{"compound": "rhombohedral PdPt2Sb2(11-20)", "space_group": "R-3m, No. 166", "system": "film 8.0 angstroms in thickness", "method": "DFT-HSE06", "remark": "doubtful: it includes the strain energy of another functional's geometry", "surface energy [J/m2]": 1.16}
{"compound": "orthorhombic TlCuZrSe3(110)", "space_group": "Cmcm, No. 63", "system": "film 11.0 angstroms in thickness", "method": "DFT-HSE06", "surface energy [J/m2]": 0.39}
{"compound": "monoclinic Ni3In4(110)", "space_group": "C2/m, No. 12", "system": "film 3.9 angstroms in thickness", "method": "DFT-r2SCAN", "surface energy [J/m2]": 1.13}
{"compound": "monoclinic NbPd(100)", "space_group": "C2/m, No. 12", "system": "film 9.1 angstroms in thickness", "method": "DFT (LDA)", "remark": "doubtful: it includes the strain energy of another functional's geometry", "surface energy [J/m2]": 2.18}
{"compound": "HfN", "space_group": "P63/mmc", "system": "(10-10) surface, 8.1 Å film", "method": "DFT-r2SCAN", "surface energy [J/m2]": 2.23}
{"compound": "trigonal In3AlAs4(11-20)", "space_group": "P3m1, No. 156", "system": "film 6.3 angstroms in thickness", "method": "DFT-r2SCAN", "surface energy [J/m2]": 0.58}
{"compound": "monoclinic Zn5S2SeTe2(010)", "space_group": "Cm, No. 8", "system": "film 8.1 angstroms in thickness", "method": "GAM", "remark": "doubtful: it includes the strain energy of another functional's geometry", "surface energy [J/m2]": 0.20}
{"compound": "tetragonal Cd4SSe2Te(100)", "space_group": "I-42m, No. 121", "system": "film 9.2 angstroms in thickness", "method": "DFT-r2SCAN", "remark": "doubtful: the cell's symmetry or starting geometry may have kept it from a lower structure", "surface energy [J/m2]": 0.72}